DFT results

RPBE//rev-vdW-DF2 predicts that the reaction Rh(EtCp)(cod)* → Rh(cod)* + (EtCp)* on Rh(111) precovered with 7.6 O per nm² (1.57 nm² cell, cod: 1,5-cyclooctadiene) (remark: the layer has a lower arrangement that the search missed; the layer rearranges into a higher form than its reference, and a lower one may exist; the search may have missed a lower arrangement of the layer; any barrier to entering the layer is left out; the saddle is mainly another motion than the bond's breaking) has an ETS − E(gas-phase reactant) of 2.10 eV.